formula & theory & remark & Pt–H internuclear separation for the new bond in the first-listed product [Å] & Mayer bond order of the new Pt-H bond in the first product & Hirshfeld atomic charge of platinum in product 1 [e] \\
\hline
the gas-phase ligand exchange PtH3F3 + AlH3 → PtH4F2 + AlH2F & ωB97X-D3(BJ) & a species has a lower, rearranged form; a species is a high-lying triplet, not what would really form & 1.61 & 0.74 & 0.53 \\